Calculated properties

With r2SCAN meta-GGA, we obtain for tetragonal Eu1 K1 Na1 Nb1 O5(001) (P4/nmm) (top layer a half-occupied layer of K, then O, from the bulk band edges) an IP of 4.00 eV.